Simulation summary

compound, space group, case, functional, CBM effective mass [m0]
Te2As2S, R-3m, "isolated sheet, 2L", r²SCAN+D3(BJ), 0.09